amorphous InGaZnO4 cooled from the melt at 270 K/ps, In atom (bonded to 6 O; 3.31 Å from the defect) at interstitial H (charge -1; as H on metal; nearest metals Ga at 1.5 Å, Zn at 2.5 Å, In at 2.6 Å, Zn at 2.9 Å and In at 3.3 Å) | LAK on r²SCAN geometries (remark: such values missed their lab check, which had only other elements; a learned potential made the glass; usually not the lowest form at this charge) | ¹¹⁵In NMR quadrupolar coupling parameter C_Q: 269 MHz